Simulation summary

Within r2SCAN on r2SCAN+rVV10 geometries, a Pca2_1 Hf0.5Zr0.5O2 (011) slab in vacuum (8 cation layers) (peroxide-forming O adatoms at a coverage of 3 per 37 Å² on each side, polar axis along [001], Hf and Zr on alternating planes) (remark: not checked against measurements; includes the effect of the field from its faces' net charge) is found to have a surface excess energy per unit area relative to the parent crystal and gaseous O2 at 0 K, averaged over both sides of 2.375 J/m^2 and a formation energy relative to monoclinic P21/c bulk and gas-phase O2 at 0 K of 749.0 meV per cation.
Within r2SCAN, an O atom (bonded to 3 Ga; to 4 Ga without the defect; 3.03 Å from the defect) at an O vacancy holding one H (charge -1; as H on metal; the missing O was bonded to 3 Ga; nearest metals Ga at 1.9 Å, Ga at 2.0 Å, Ga at 2.5 Å, Ga at 2.9 Å and Zn at 3.0 Å) in a-Ga-Zn-O (cation ratio Ga:Zn = 5:1) (remark: not checked against measurements; a learned potential made the glass; metals trap two of the electrons; includes a lasting rearrangement of the glass; without the cell's charged background, about 0.2 eV higher per unit of positive charge; with the core hole its sign may differ) is found to have an initial-state O 1s core-level binding energy shift relative to the O average in the defect-free film of -0.44 eV and an initial-state O 1s core-level shift (CLS) from the same atom's binding energy in the pristine structure of -0.77 eV.
Bi/Al(110) (single adatom) was studied in r2SCAN+rVV10, where its place-exchange energy with a surface atom equals 0.704 eV.
Within HSE06-D3(BJ)//r2SCAN+rVV10, the etch step (*Si)2(*SiH)Si• + CHF3(g) → (*Si)2(*SiH)SiF + CHF2(g) (the dangling bond taking F from CHF3) on H/Si(100)-(2×1) with H-Si-Si-H dimers (1.18 nm² surface cell) (remark: its k-points omit Γ, so the gap may be too wide) is found to have a lowest unoccupied energy level of the slab relative to vacuum after the reaction step and removal of any gaseous product of -3.61 eV.
Within r2SCAN, a Zn atom (bonded to 4 O; 3.28 Å from the defect) at interstitial H (charge +1; as a hydroxyl; nearest metals Zn at 2.3 Å, Zn at 2.5 Å, Zn at 2.5 Å, Zn at 2.6 Å and Zn at 2.7 Å) in amorphous Ga-Zn oxide (Ga:Zn = 1:5) (remark: such values missed their lab check; a learned potential made the glass) is found to have a zinc-67 quadrupolar coupling C_Q of 24.2 MHz and an EFG asymmetry parameter η of 0.73.
Within r2SCAN on r2SCAN+rVV10 geometries, a Si atom (in ClH2OSi; bonded to H, O and Cl, and to O of the surface) of the adsorbed product of the step O-SiHCl2* + H2O → O-SiHCl(OH)* + HCl (earlier: SiHCl3 binds at O-H and loses Cl as HCl) on non-crystalline InGaZnO4 carrying 6.9 OH per nm² of surface (adsorption density 0.86 nm⁻²) (remark: one small patch, and a learned potential made the glass; the surface is metastable, as it has a lower form; the product may have lower forms) is found to have a Bader charge on Si in the ground state of 2.99 e, a Bader charge of Si with the core hole (hole charge included) of 2.78 e and an increase in the adsorbate's Bader electron population with the core hole (an overestimate of the charge transfer) of 0.30.
Interstitial Ru in zinc-blende GaAs [F-43m] (net spin 0 μB at charge +2 and 1 μB at charge +1) was studied in HSE06 (remark: from an extrapolated curve; such barriers missed their lab check, and real ones can be far lower), where its classical e⁻ capture barrier (CCD curve crossing, q_initial = +2) equals 1.54 eV.
An O atom (bonded to 3 In; 1.73 Å from the defect) at an O vacancy holding two H (charge +2; as one H on metal and a hydroxyl; the missing O was bonded to 3 In; nearest metals In at 1.9 Å, In at 2.2 Å, In at 2.7 Å, In at 3.1 Å and In at 3.3 Å) in a-In-Zn-O (cation ratio In:Zn = 5:1) was studied in HSE06 on r2SCAN geometries (remark: such values missed their lab check; a learned potential made the glass), where its ¹⁷O C_Q equals 3.63 MHz.
Within r2SCAN+rVV10, perovskite BaZrO3 with 1 C for Zr in 8 formula units (stress-free, space group R3m) (remark: not checked against measurements; its symmetry isn't settled) is found to have a CN_eff(Zr) of 5.5, a maximum displacement of zirconium atoms from their ideal sites of 0.16 angstrom, a mean bond distance around C of 1.293 angstrom, a minimum bond length around C of 1.293 angstrom, a CN_eff(C) of 3 and a maximum displacement of carbon atoms from their ideal sites of 1.17 angstrom.
Within harmonic transition-state theory on RPBE//rev-vdW-DF2, H2O* → OH* + H* on Ru(0001) at a DMBD precoverage of 1.3 nm⁻² (1.59 nm² cell, dmbd: 2,3-dimethylbutadiene) (remark: any barrier to entering the layer is left out) is found to have a log10 of the reactive sticking coefficient at 300 °C, neglecting site blocking by the layer of -6.8.
Within LDA, polar orthorhombic (Pca21) Hf0.5Zr0.5O2 with Sr on 6.25% of the cation sites and Nb on 12.5% of the cation sites (no applied stress, one SQS realization with cell contents Hf13Zr13Nb4Sr2O64) (remark: not checked against measurements) is found to have an a of 5.205 angstrom, a b lattice parameter of 5.009 angstrom and a lattice parameter c of 5.057 angstrom.
the O-site Cl dopant in amorphous InGaZnO (In/Ga/Zn = 2/3/1) (O site, d(Ga–O) = 1.84, 1.87 Å and d(In–O) = 2.07 Å in the defect-free cell) was studied in HISS (remark: a learned potential made the glass; not checked against measurements; one site in one model; includes a lasting rearrangement of the glass), where its Fermi level, counted upwards from the conduction band minimum, at which the ion takes two electrons and parts into a neutral O vacancy and a distant ion (charge +1) equals -0.38 eV.
Interstitial Li at the P core of the 30° Shockley partial in cubic gallium phosphide [F-43m] (Burgers vector 1/6⟨112⟩, line along ⟨110⟩, glide plane (111), core structure: glide set, with its core atoms paired along the line, one defect per 15.4 Å of line) was studied in r2SCAN, where its nearest-neighbor distance of Li at the dislocation core, charge state -1 equals 2.49 angstrom, its net atomic charge of Li at the dislocation core from Löwdin population analysis, charge state -1 equals 0.77 e, its separation between the most favourable binding site and the centre of the dislocation core in charge state -1 equals 1.1 angstrom and its excess Voronoi volume, in the undecorated dislocation core, of the lowest-energy site for defect charge -1 equals 2.1 %.
Within r2SCAN, an In atom (neighbours O at 2.01, 2.05, 2.12, 2.14 and 2.35 Å; nearest metal Ga at 2.99 Å; 5.05 Å from the defect) at an O vacancy with one H 3.1 Å away (charge 0; as a hydroxyl; the missing O was bonded to 1 In and 2 Ga; the metals nearest to the vacant site are Ga at 1.5 Å, Ga at 1.5 Å, Ga at 3.0 Å, In at 3.0 Å and In at 3.4 Å) in a-In-Ga-O (cation ratio In:Ga = 1:5) (remark: not checked against measurements; a learned potential made the glass; this method's Ga and In couplings were 30 to 70% too small in two measured radicals; the isotropic part lacks core polarization; this form is never the stable one in HSE06) is found to have a ¹¹⁵In isotropic hyperfine coupling constant of 271 MHz, a smallest-magnitude principal value of the ¹¹⁵In hyperfine tensor of 269 MHz, a principal ¹¹⁵In hyperfine coupling constant of intermediate magnitude of 271 MHz and a largest-magnitude principal value of the ¹¹⁵In hyperfine tensor of 272 MHz.
Within r2SCAN+rVV10, interstitial boron in cubic Mg3CdTe4 [P-43m] (ordered alloy) is found to have a distance between B and its nearest neighbor Te in the +3 charge state of 2.34 angstrom, a distance between B and its nearest neighbor Cd in the +1 charge state of 2.16 angstrom, a distance between B and its nearest neighbor Te in the 0 charge state of 2.13 angstrom and a distance between B and its nearest neighbor Cd in the -1 charge state of 2.22 angstrom.
Within r2SCAN ΔSCF, the silicon–nitrogen complex (Si_Y–N_O) in cubic yttria [Ia-3] (charge -2, on the Y site with 6 O at 2.25 to 2.33 Å, atom: Y with 5 O at 2.24 to 2.38 Å, 1 N at 2.40 Å and 1 Si at 2.89 Å, 2.4 Å from the defect) (remark: such values missed their lab check, which had only other elements) is found to have a ΔE_B(Y 3d) relative to the same site in the perfect lattice of -1.09 eV, a ΔE_B(Y 3d) relative to the perfect-crystal Y site average of -1.11 eV, an initial-state contribution to the Y 3d core-level shift relative to the same site in the perfect crystal of -0.71 eV and a ΔE_B(Y 3d) due to final-state effects (vs. the same site in the pristine host) of -0.38 eV.
H in an interstitial position in amorphous In-Ga-Sn-Zn oxide (In:Ga:Sn:Zn = 2:1:1:2) (mean over 3 sites in a 1 In + 1 Zn environment) was studied in HSE06 (remark: a learned potential made the glass; probably too shallow; leaves out levels buried in the valence band), where its filled Kohn-Sham level of H relative to the conduction band minimum, charge -1 equals -1.94 eV.
A hafnium-on-silicon substitution in beta-silicon carbide (charge state q = 0) was studied in HSE06 (partly with r2SCAN force constants) + T-matrix (remark: not checked against measurements; from a small supercell, whose images affect the defect strongly), where its lowest resonant phonon-scattering frequency, sharp or broad, from the scattering phase shifts equals 3.6 THz.
Within harmonic transition-state theory on optB88-vdW//rev-vdW-DF2, the reaction MoO(PhEt)* → MoO* + PhEt* on Mo(110) (PhEt: ethylbenzene) (remark: the same calculation in rev-vdW-DF2 missed its lab check on barriers; an adsorbate's ring lies on the surface, and has nearly left its metal; the saddle has no imaginary mode on a rigid slab) is found to have a log10 of the forward rate coefficient in s⁻¹ at 200 °C of 6.3, a log10 of the forward rate coefficient in s⁻¹ at 300 °C of 7.4 and a log10 of the forward rate coefficient in s⁻¹ at 400 °C of 8.2.
Within ωB97M-V//r2SCAN+rVV10, the ligand transfer F* + SiHCl(CH3)2 → Cl* + SiHF(CH3)2, which hands Cl to the added Hf atom (originally bonded to 6 F) on HfF4(100) with an extra HfF4 formula unit (1.52 nm² surface cell) (remark: not checked against measurements) is found to have an energy of the most strongly bound state found relative to the separated reactants of -1.28 eV and a ΔE_rxn from the most strongly bound state found to the separated products of 1.14 eV.
Within r2SCAN+rVV10, erbium-doped ZrO2 in the polar Pca2_1 phase, Er on 6.25% of cation sites with compensating V_O on 1.56% of O sites (on a (001) polar-phase template at +2% epitaxial strain, in its own energetically favored orientation, one Zr30Er2O63 quasirandom configuration) is found to have a volume per cation of 34.96 Å³ and an average in-plane normal stress, (σ_1 + σ_2)/2, tension positive of 5.6 GPa.
The vacancy–titanium complex (V_N–Ti_Si) in β-silicon nitride (nitrogen site having 3 silicon neighbours, mean distance 1.73 Å, excess of spin-up over spin-down worth 1 μB at charge 0 and 0 μB at charge -1) was studied in r2SCAN + one-dimensional multiphonon theory with HSE06 coupling (remark: other routes probably dominate; depends on where the coupling is taken; such values missed their lab check badly, and real capture can be far faster), where its hole capture cross section by direct multiphonon emission at 300 K for the defect in charge state -1 equals 3.2e-19 cm².
Within r2SCAN, cubic scandium trialuminide [Pm-3m] (AuCu₃-type structure, shear strain on (111) in [-1-12], with all other stresses allowed to relax) is found to have an initial shear modulus of 85 GPa.
Within r2SCAN+rVV10, the band of the bend of OH bonded to two Al (the highest in wavenumber of 3 such; one mode per cell) at the reacting site after the step O-H* + O-Hf(OH)3* → (O)2Hf(OH)2* + H2O (earlier: HfCl4 binds at O-H and loses Cl as HCl, then H2O replaces the grafted group's Cl with OH, releasing HCl (three times)) on hydroxylated α-Al2O3(0001), with 15.3 bridging OH per nm² (1.4 nm² cell) (remark: not checked against measurements; the product may have lower forms) is found to have an I_IR per cell (E ⊥ surface) of 29 km/mol.
The oxygen self-interstitial in ferroelectric orthorhombic hafnia (μ_tot(q = +2) = 0 μB, μ_tot(q = +1) = 1 μB, q = +2 in a metastable atomic configuration) was studied in DD-r2SCAN (remark: a lower electronic state was found; one charge is never the lowest (negative U); such values missed their lab check), where its structural relaxation energy of the q = +2 state from the atomic positions of the q = +1 state equals 1.53 eV and its structural relaxation energy of the q = +1 state from the atomic positions of the q = +2 state equals 4.42 eV.
Ga on Al's site next to interstitial N in wurtzite AlN [P63mc] (charge +3, atom: Al with 5 N at 1.84 to 2.30 Å and 3 Al at 2.59 to 2.60 Å, 2.3 Å from the defect) was studied in r2SCAN ΔSCF (remark: such values missed their lab check, which had only other elements), where its E_B(Al 2p) − E_B(Al 2p, perfect crystal) equals 1.73 eV, its initial-state contribution to the Al 2p core-level shift relative to the perfect crystal equals 1.80 eV and its screening contribution to the Al 2p binding-energy shift with respect to the pristine crystal equals -0.07 eV.
Within RPBE, Pd migration by the vacancy mechanism in Pt [Fm-3m] (path: the lowest for long-range travel, on Pt's site, paired with a vacancy of Pt) is found to have an E_mig of 1.11 eV.
Within RPBE//rev-vdW-DF2, the reaction Al(C2H5)* → Al* + C2H5* on Al-terminated Al3Ti(110) precovered with 10.7 C per nm² (surface cell area 1.4 nm²) (remark: the surface itself rearranges; the layer rearranges into a lower form than its reference; the layer has a lower arrangement that the search missed; may include a further rebuilding of the surface) is found to have a reverse activation energy relative to the separately adsorbed products of 0.80 eV.
The reaction Si2H6(g) → Si2H5* + H* (dissociative adsorption; Si2H5 goes to the Ge atom and H to the B atom) at the two atoms of one dimer (bare Ge and bare B) on clean Ge(001)-(2×1) (2.56 nm² surface cell) was studied in transition-state theory on RPBE//r2SCAN+rVV10 (remark: r2SCAN+rVV10 missed its lab check on barriers; a barrierless path may exist; one fragment hasn't reached its own site), where its log₁₀ of the rate of crossing the barrier from the gas, per free site, in s⁻¹, at p = 1 Torr and T = 300 °C equals -2.2, its log₁₀ of the rate of crossing the barrier from the gas, per free site, in s⁻¹, at p = 1 Torr and T = 400 °C equals -1.5 and its log₁₀ of the rate of crossing the barrier from the gas, per free site, in s⁻¹, at p = 1 Torr and T = 500 °C equals -1.0.
Within r2SCAN+rVV10//rev-vdW-DF2, SiH4* dissociation to SiH3* and H* on the Co/Si-terminated CoSi(100) surface at a preadsorbed PF3 coverage of 4.3 nm⁻² (surface cell area 1.17 nm²) (remark: the same calculation in rev-vdW-DF2 missed its lab check on clean surfaces' barriers; the slab's lower magnetic state isn't used) is found to have a barrier height from the adsorbed reactant to the transition state of 0.11 eV, a reverse activation energy relative to the separately adsorbed products of 0.38 eV and a transition-state energy relative to the gas-phase reactant of -1.10 eV.
an O vacancy with 2 H atoms added near the interface between Al2O3 and GaN(0001) (0.8 Å into amorphous Al2O3 from interface 1 (Ga face, (0001), of GaN)) was studied in r2SCAN (remark: one site in one model; the same calculation in HSE06 missed its lab check), where its energy of the +2/0 transition level relative to the valence-band edge of GaN equals 1.66 eV.
Within optB88-vdW//rev-vdW-DF2, surface decomposition of SiHBr2* to SiHBr* + Br* on the Si termination of Mo5Si3(110) (remark: the same calculation in rev-vdW-DF2 missed its lab check) is found to have a barrier height from the adsorbed reactant to the transition state of 0.81 eV.